First-principles data

## RbPrIn2Br6 (No. 146)
r²SCAN+rVV10 results
nearest neighbours (Pr–Br): 2.90 Å
nearest neighbours (In–Br): 3.14 Å
nearest neighbours (Rb–Br): 3.29 Å

## TaNb2Mn (No. 123)
r2SCAN meta-GGA results
nearest neighbours (Nb–Mn): 2.76 Å
nearest neighbours (Ta–Nb): 2.83 Å

## C4H6CaN6O8P2 (No. 14)
r²SCAN+rVV10 results
nearest neighbours (N–H): 1.02 Å
nearest neighbours (C–O): 1.23 Å
nearest neighbours (P–O): 1.48 Å
nearest neighbours (Ca–O): 2.27 Å

## PbThTe3 (No. 11)
r²SCAN+rVV10 results
nearest neighbours (Pb–Te): 3.10 Å
nearest neighbours (Th–Te): 3.18 Å

## NiRh3B2 (No. 72)
r2SCAN meta-GGA results
nearest neighbours (Ni–B): 2.07 Å
nearest neighbours (Rh–B): 2.15 Å

## BaInF6 (No. 13)
r2SCAN meta-GGA results
nearest neighbours (F–F): 1.95 Å
nearest neighbours (In–F): 2.04 Å
nearest neighbours (Ba–F): 2.66 Å

## YFe4Si2 (No. 58)
r2SCAN meta-GGA results
nearest neighbours (Fe–Si): 2.36 Å
nearest neighbours (Fe–Fe): 2.41 Å
nearest neighbours (Y–Si): 2.89 Å

## ZrPd5Zn4 (No. 123)
r2SCAN meta-GGA results
nearest neighbours (Pd–Zn): 2.62 Å
nearest neighbours (Zr–Pd): 2.91 Å

## Y8Zn (No. 139)
r2SCAN meta-GGA results
nearest neighbours (Y–Y): 3.44 Å
nearest neighbours (Y–Zn): 3.44 Å

## Rb2Y2PaSe6 (No. 12)
r²SCAN+rVV10 results
nearest neighbours (Pa–Se): 2.87 Å
nearest neighbours (Y–Se): 2.87 Å
nearest neighbours (Rb–Se): 3.43 Å

## SrSbSe3 (P212121)
r²SCAN+rVV10 results
nearest neighbours (Se–Se): 2.46 Å
nearest neighbours (Sb–Se): 2.57 Å
nearest neighbours (Sr–Se): 3.06 Å

## PdAg3Au8 (No. 2)
r2SCAN meta-GGA results
nearest neighbours (Au–Au): 2.85 Å
nearest neighbours (Pd–Ag): 2.87 Å
nearest neighbours (Ag–Au): 2.88 Å

## Mg2NiSn (No. 194)
r2SCAN meta-GGA results
nearest neighbours (Ni–Sn): 2.57 Å
nearest neighbours (Mg–Ni): 2.76 Å

## YSc2Ga2 (No. 127)
r2SCAN meta-GGA results
nearest neighbours (Sc–Ga): 2.81 Å
nearest neighbours (Y–Ga): 3.05 Å

## BaFe4InO7 (P21)
r²SCAN+U results
nearest neighbours (Fe–O): 1.88 Å
nearest neighbours (In–O): 2.16 Å
nearest neighbours (Ba–O): 2.76 Å

## Zr3Fe8Al (No. 160)
r2SCAN meta-GGA results
nearest neighbours (Fe–Fe): 2.44 Å
nearest neighbours (Zr–Fe): 2.83 Å
nearest neighbours (Fe–Al): 2.85 Å

## Ag2HfF8 (No. 164)
r2SCAN meta-GGA results
nearest neighbours (Hf–F): 2.00 Å
nearest neighbours (Ag–F): 2.08 Å

## YFe3Ge2 (No. 194)
r2SCAN meta-GGA results
nearest neighbours (Fe–Ge): 2.41 Å
nearest neighbours (Fe–Fe): 2.50 Å
nearest neighbours (Y–Ge): 2.98 Å

## Yb2Au2Pb (No. 127)
r2SCAN meta-GGA results
nearest neighbours (Au–Au): 2.82 Å
nearest neighbours (Yb–Au): 2.97 Å
nearest neighbours (Au–Pb): 3.19 Å

## Ca2Rh5SnSi2 (P4/mbm)
r2SCAN meta-GGA results
nearest neighbours (Rh–Si): 2.38 Å
nearest neighbours (Rh–Sn): 2.81 Å
nearest neighbours (Ca–Si): 2.83 Å

## Sc2SnN (No. 166)
r2SCAN meta-GGA results
nearest neighbours (Sc–N): 2.24 Å
nearest neighbours (Sc–Sn): 3.08 Å

## Ca5AuGa4 (P4/mmm)
r2SCAN meta-GGA results
nearest neighbours (Ca–Au): 3.13 Å
nearest neighbours (Ca–Ga): 3.13 Å

## Mg4PdSb (C2/c)
r2SCAN meta-GGA results
nearest neighbours (Mg–Pd): 2.63 Å
nearest neighbours (Mg–Sb): 2.94 Å

## Ba5AlMo2O11 (No. 62)
r²SCAN+U results
nearest neighbours (Al–O): 1.74 Å
nearest neighbours (Mo–O): 1.84 Å
nearest neighbours (Ba–O): 2.51 Å